First-principles data

PBE+D3(BJ) predicts that TiGePTe2 (R3m, No. 160) has a wavenumber of the lowest-lying optical phonon at the Brillouin zone centre (negative if imaginary) of 53.42 1/cm.

GLLB-SC predicts that a nanosheet of MoSeTe (P-3m1, No. 164) (number of layers: 3) has a calculated Eg of 0.73 eV.

PBEsol gives the CdZnSe2(11-20) surface (P3m1, No. 156) (slab thickness = 4.1 Å) an average nearest-neighbour interatomic distance of 2.421 Å, a distance between the top and bottom atomic planes of the slab of 2.708 Å and a shortest interatomic distance of 2.369 Å.

PET-OMAD-S+D3(BJ) (machine-learned potential) gives WMoS4 (Cm, No. 8) a formation energy of -1.06 eV per atom.

LDA gives the Cs(K) defect in potassium hexafluoroplatinate (P-3m1, No. 164) (1/12 substitution) (remark: doubtful: it includes the strain energy of another functional's geometry) a substitutional energy of 0.11 eV.

PBEsol gives the Ni6Ge2P(10-10) surface (P-62m, No. 189) (slab thickness = 10.6 Å) a calculated Eg of 0.00 eV.

PBE+D3 gives the SiSn(0001) surface (R-3m, No. 166) (d_slab = 20.6 Å, hydrogen termination) a VBM depth below vacuum of 4.39 eV.

r2SCAN predicts that the Ni(Rh) defect in Ru3RhAl4 (Im-3m, No. 229) (1/4 substitution) has an electronic density of states near the Fermi level (within about 0.4 eV) of 0.615 states/eV per atom.

PBEsol predicts that Au substituting for Pd in PdSe2 (Pa-3) (1 in 8) has an electronic density of states near the Fermi level (within about 0.4 eV) of 0.561 states/eV per atom.

HSE06@PBE gives the Al3B2P5(100) surface (Imm2, No. 44) (slab thickness = 7.2 Å) a calculated Eg^dir of 1.750 eV.

rVV10 gives Pb2SO (Pmc2_1, No. 26) a volume per atom of 25.1 Å³/atom.

PBE predicts that the AuCuSn2(11-20) surface (P-3m1, No. 164) (slab thickness = 8.6 Å) has a specific surface energy of 0.67 J/m^2.

PBE predicts that the zinc-blende aluminium arsenide(110) surface (F-43m, No. 216) (slab thickness = 6.1 Å) has a specific surface energy of 0.76 J/m^2.

PET-OMat-S+D3(BJ) (machine-learned potential) gives the CuPt-ordered InGaSb2(11-20) surface (slab thickness = 8.9 Å) a specific surface energy of 0.56 J/m^2.

rSCAN gives the V(N) (q = 0) defect in zinc-blende yttrium mononitride (supercell size: 32 atoms) a total spin magnetic moment of the cell of 1 μB and a highest spin moment of any atom of 0.067 μB.

rev-vdW-DF2 predicts that the Cl(Se) defect (site 1 of 2) in W3MoS4Se4 (Pmm2, No. 25) (1/8 substitution) has a substitutional energy of 0.72 eV.